Computed values

According to r2SCAN and r2SCAN+rVV10, YInTe₃ [Ama2, #40] (remark: signs depend on the cell's orientation) has a Pockels coefficient (r33) of 5.36 pm/V, a Pockels coefficient (r23) of -3.50 pm/V, a Pockels coefficient (r51) of -3.14 pm/V, a Pockels coefficient (r13) of -2.55 pm/V and a Pockels coefficient (r42) of -1.61 pm/V.
At the r²SCAN level, RbCu₂VS₄ [Ama2, #40] (remark: signs depend on the cell's orientation) shows a Pockels coefficient (r33) of 1.42 pm/V, a Pockels coefficient (r42) of 1.15 pm/V, a Pockels coefficient (r23) of 1.12 pm/V, a Pockels coefficient (r51) of -0.92 pm/V and a Pockels coefficient (r13) of -0.11 pm/V.
At the r²SCAN level, Cu₃VSeS₃ [R3m, #160] (remark: signs depend on the cell's orientation) shows a Pockels coefficient (r13) of 0.44 pm/V, a Pockels coefficient (r51) of 0.28 pm/V, a Pockels coefficient (r33) of 0.26 pm/V and a Pockels coefficient (r22) of 0.12 pm/V.
According to r2SCAN and r2SCAN+rVV10, BaCu2SnSeS3 [P1] (remark: signs depend on the cell's orientation) has a Pockels coefficient (r51) of -3.17 pm/V, a Pockels coefficient (r13) of -2.43 pm/V, a Pockels coefficient (r52) of -1.32 pm/V, a Pockels coefficient (r33) of 1.28 pm/V, a Pockels coefficient (r63) of -1.28 pm/V and a Pockels coefficient (r41) of -0.85 pm/V.
At the r²SCAN level, ZnInGaSe₂S₂ [C2, #5] (remark: signs depend on the cell's orientation) shows a Pockels coefficient (r22) of 0.27 pm/V and a Pockels coefficient (r41) of 0.27 pm/V.
According to r2SCAN and r2SCAN+rVV10, Ba₂MgAs₂ [Cmc2₁, #36] (remark: signs depend on the cell's orientation) has a Pockels coefficient (r33) of -3.63 pm/V, a Pockels coefficient (r23) of 2.06 pm/V, a Pockels coefficient (r42) of 1.92 pm/V, a Pockels coefficient (r13) of 1.46 pm/V and a Pockels coefficient (r51) of 1.14 pm/V.
According to r²SCAN, Sr2Al2GeO7 [P21] (remark: signs depend on the cell's orientation) has a Pockels coefficient (r61) of -0.07 pm/V and a Pockels coefficient (r32) of 0.02 pm/V.
According to r²SCAN, ordered Zr₀.₅Ti₀.₅O₂ [P1, #1] (remark: signs depend on the cell's orientation) has a Pockels coefficient (r22) of -3.00 pm/V, a Pockels coefficient (r23) of -2.27 pm/V, a Pockels coefficient (r33) of 2.15 pm/V, a Pockels coefficient (r43) of -1.07 pm/V, a Pockels coefficient (r53) of -1.00 pm/V and a Pockels coefficient (r32) of -0.87 pm/V.
According to r²SCAN, Al₂GeS [I4̄2d, #122] (remark: signs depend on the cell's orientation) has a Pockels coefficient (r63) of 1.95 pm/V and a Pockels coefficient (r41) of 1.59 pm/V.
According to r2SCAN and r2SCAN+rVV10, ordered Mg₀.₅Cd₀.₅Se [I4̄2d, #122] (remark: signs depend on the cell's orientation) has a Pockels coefficient (r63) of -2.54 pm/V and a Pockels coefficient (r41) of -2.22 pm/V.
According to r²SCAN, Li2ZnGeO4 [Pc] (remark: signs depend on the cell's orientation) has a Pockels coefficient (r51) of -0.28 pm/V, a Pockels coefficient (r23) of 0.18 pm/V, a Pockels coefficient (r42) of 0.17 pm/V and a Pockels coefficient (r33) of -0.02 pm/V.
At the r²SCAN level, CdZn₂S₃ [Cc, #9] (remark: signs depend on the cell's orientation) shows a Pockels coefficient (r33) of -2.59 pm/V, a Pockels coefficient (r21) of -1.88 pm/V, a Pockels coefficient (r11) of 1.87 pm/V, a Pockels coefficient (r62) of -1.84 pm/V, a Pockels coefficient (r23) of 1.38 pm/V and a Pockels coefficient (r13) of 1.34 pm/V.
At the r²SCAN level, potassium nitrite (KNO₂) [Cm, #8] (remark: signs depend on the cell's orientation) shows a Pockels coefficient (r53) of 0.50 pm/V, a Pockels coefficient (r31) of 0.42 pm/V, a Pockels coefficient (r33) of -0.42 pm/V and a Pockels coefficient (r51) of 0.29 pm/V.
At the r²SCAN level, CdSiAsP [Cc, #9] (remark: signs depend on the cell's orientation) shows a Pockels coefficient (r53) of 0.23 pm/V, a Pockels coefficient (r21) of 0.22 pm/V, a Pockels coefficient (r62) of 0.18 pm/V and a Pockels coefficient (r33) of -0.01 pm/V.
At the r²SCAN level, ordered ZnSe₀.₈S₀.₂ [P3m1, #156] (remark: signs depend on the cell's orientation) shows a Pockels coefficient (r33) of 2.46 pm/V, a Pockels coefficient (r13) of -1.13 pm/V, a Pockels coefficient (r51) of -1.08 pm/V and a Pockels coefficient (r22) of 0.03 pm/V.
At the r²SCAN level, vanadium(V) oxide (V₂O₅) [Cc, #9] (remark: signs depend on the cell's orientation) shows a Pockels coefficient (r23) of -2.23 pm/V, a Pockels coefficient (r21) of -1.73 pm/V, a Pockels coefficient (r53) of -0.49 pm/V and a Pockels coefficient (r13) of 0.11 pm/V.
According to r2SCAN and r2SCAN+rVV10, ScInTe₃ [Cmc2₁, #36] (remark: signs depend on the cell's orientation) has a Pockels coefficient (r33) of 3.65 pm/V, a Pockels coefficient (r51) of -3.60 pm/V, a Pockels coefficient (r23) of -3.36 pm/V, a Pockels coefficient (r13) of -2.30 pm/V and a Pockels coefficient (r42) of -1.91 pm/V.
According to r²SCAN, LiNdTi2O6 [Pmc21] (remark: signs depend on the cell's orientation) has a Pockels coefficient (r33) of -18.9 pm/V, a Pockels coefficient (r51) of -13.9 pm/V, a Pockels coefficient (r13) of -8.13 pm/V, a Pockels coefficient (r23) of -6.04 pm/V and a Pockels coefficient (r42) of -5.79 pm/V.
At the r²SCAN level, wurtzite-derived zinc silicon nitride (remark: signs depend on the cell's orientation) shows a Pockels coefficient (r13) of -0.26 pm/V, a Pockels coefficient (r42) of 0.24 pm/V, a Pockels coefficient (r23) of -0.06 pm/V, a Pockels coefficient (r51) of -0.01 pm/V and a Pockels coefficient (r33) of 0.00 pm/V.
At the r2SCAN and r2SCAN+rVV10 level, Tl2HgSiSe4 [I-42m] (remark: signs depend on the cell's orientation) shows a Pockels coefficient (r41) of -3.59 pm/V and a Pockels coefficient (r63) of -1.62 pm/V.
At the r2SCAN and r2SCAN+rVV10 level, Ca(SCN)₂·4H₂O [P3₂21, #154] (remark: signs depend on the cell's orientation) shows a Pockels coefficient (r11) of -0.61 pm/V and a Pockels coefficient (r41) of -0.57 pm/V.
At the r²SCAN level, Ca₂InGaS₅ [Cmc2₁, #36] (remark: signs depend on the cell's orientation) shows a Pockels coefficient (r23) of 2.12 pm/V, a Pockels coefficient (r13) of 1.75 pm/V, a Pockels coefficient (r51) of 0.56 pm/V, a Pockels coefficient (r42) of -0.34 pm/V and a Pockels coefficient (r33) of 0.34 pm/V.
According to r²SCAN, Bi₂GeO₅ [Cm, #8] (remark: signs depend on the cell's orientation) has a Pockels coefficient (r11) of -8.43 pm/V, a Pockels coefficient (r33) of -6.72 pm/V, a Pockels coefficient (r42) of -5.49 pm/V, a Pockels coefficient (r31) of 4.89 pm/V, a Pockels coefficient (r62) of 3.63 pm/V and a Pockels coefficient (r13) of 1.58 pm/V.
At the r²SCAN level, La2NTeF [I-4m2] (remark: signs depend on the cell's orientation) shows a Pockels coefficient (r51) of -13.2 pm/V and a Pockels coefficient (r13) of -3.10 pm/V.